DFT results

Compound & Symmetry & Case & Functional & Remark & Result \\
\hline
Mg$_{2}$CdZn$_{2}$Se$_{5}$ & Imm2 & Sb atom occupying a Se lattice site (next to 3 Mg and 1 Zn), with 10% antimony & mBEEF & doubtful: the moment doesn't fit the electron count, so bands are partly filled on this k-mesh & net spin magnetisation per cell 0.778 μ_B; maximum spin magnetic moment on a single atom 0.211 μ_B \\
CaAsSe3 & P1 & S substituting for As (site 1 of 2), 1 in 6 & LDA & doubtful: the moment doesn't fit the electron count, so bands are partly filled on this k-mesh & net spin magnetisation per cell 0.559 μ_B; maximum spin magnetic moment on a single atom 0.160 μ_B \\
α-zinc orthovanadate & - & Pb atom occupying a vanadium lattice site, substituted fraction x = 1/4 & HLE17 & - & net spin magnetisation per cell 1 μ_B; maximum spin magnetic moment on a single atom 0.312 μ_B \\
LiF2H & R-3m & O substituting for F, 1 in 16 & r²SCAN & - & net spin magnetisation per cell 1 μ_B \\
CdZn$_{5}$S$_{2}$Se$_{4}$ & P1 & As atom occupying a Se lattice site (site 2 of 4), substituted fraction x = 1/8 & r²SCAN & doubtful: the moment doesn't fit the electron count, so bands are partly filled on this k-mesh & net spin magnetisation per cell 0.556 μ_B; maximum spin magnetic moment on a single atom 0.112 μ_B \\
digallium pentatelluride & I4/m & vanadium atom occupying a Ga lattice site, substituted fraction x = 1/8 & r²SCAN & - & net spin magnetisation per cell 2 μ_B; maximum spin magnetic moment on a single atom 2.086 μ_B \\
VZn$_{7}$ & Fm$\bar{3}$m & neutral Zn-site vacancy (next to 12 Zn), 32-atom simulation cell & r²SCAN & doubtful: two programs disagree under PBEsol & net spin magnetisation per cell 2.462 μ_B; maximum spin magnetic moment on a single atom 1.540 μ_B \\
2H-YCuO2 & P63/mmc & Bi substituting for Cu, 1 in 8 & r²SCAN & doubtful: the moment doesn't fit the electron count, so bands are partly filled on this k-mesh & net spin magnetisation per cell 1 μ_B; maximum spin magnetic moment on a single atom 0.137 μ_B \\
Pb5Ge3O11 & P3 & Bi substituting for Pb (site 7 of 9), 1 in 15 & LDA & doubtful & net spin magnetisation per cell 0.099 μ_B; maximum spin magnetic moment on a single atom 0.013 μ_B \\
H$_{4}$Mn$_{2}$P$_{2}$SO$_{9}$ & P1 & long dopant–dopant distance & r²SCAN & not the ground state & net spin magnetisation per cell 16 μ_B; maximum spin magnetic moment on a single atom 3.792 μ_B \\
Li$_{4}$CdP$_{2}$ & R$\bar{3}$m & neutral Li-site vacancy (6-fold site), 28-atom simulation cell & HSE03 & doubtful & net spin magnetisation per cell 0.500 μ_B; maximum spin magnetic moment on a single atom 0.074 μ_B \\
ZnN6 & C2 & Au substituting for Zn, 12.5% Au & PBEsol & doubtful: the cell isn't fully relaxed & net spin magnetisation per cell 1 μ_B; maximum spin magnetic moment on a single atom 0.345 μ_B \\
Sr$_{3}$Cd$_{2}$P$_{4}$ & C2/m & Si atom occupying a P lattice site (8-fold site), substituted fraction x = 1/16 & r²SCAN+D3(BJ)-ATM & doubtful: the moment doesn't fit the electron count, so bands are partly filled on this k-mesh & net spin magnetisation per cell 0.556 μ_B; maximum spin magnetic moment on a single atom 0.107 μ_B \\
Cd$_{2}$Zn$_{4}$S$_{5}$Se & Pm & Bi atom occupying a Cd lattice site (next to 4 S), substituted fraction x = 1/4 & LDA & doubtful & net spin magnetisation per cell 0.152 μ_B; maximum spin magnetic moment on a single atom 0.035 μ_B \\
Ti$_{3}$VTe$_{8}$ & R$\bar{3}$m & neutral N at an interstitial site, 24-atom simulation cell & HSE06+D3(BJ) & - & net spin magnetisation per cell 3.261 μ_B; maximum spin magnetic moment on a single atom 1.897 μ_B \\
iron digermanide & P4$_{2}$/mnm & neutral Ge-site vacancy, 24-atom simulation cell & AM05 & doubtful: the moment doesn't fit the electron count, so bands are partly filled on this k-mesh & net spin magnetisation per cell 1.316 μ_B; maximum spin magnetic moment on a single atom 0.865 μ_B \\